First-principles data

Calculations on zinc-blende CdS (F-43m) with PBE (remark: doubtful) yield a one-third of the trace of the high-frequency dielectric tensor of 6.328. In experiments on CdS (F-43m), the electronic permittivity is 5.27 (zincblende).